Computed values

Within r²SCAN+rVV10//rev-vdW-DF2, the CCHCHCCHCC/Ru(10-15) adsorption system (remark: the same calculation in rev-vdW-DF2 missed its lab check) is found to have a ΔE_form (ref. CH4(g) and H2(g)) of 6.88 eV. Within HISS, interstitial O in amorphous InGaZnO4 of low density (4.75 g/cm³) (at a site where it rests at charge 0 as a peroxide ion, with O bonded to Ga at 1.90 Å, In at 2.28 Å, and O bonded to Zn at 2.15 Å, In at 2.25 Å, In at 2.26 Å, Fermi level at the conduction band minimum, against ½O2) (remark: a learned potential made the glass; not checked against measurements, and a related check on crystals missed; a single hole may be bound too weakly; one site in one model) is found to have a ΔEf (charge -1) of -0.21 eV.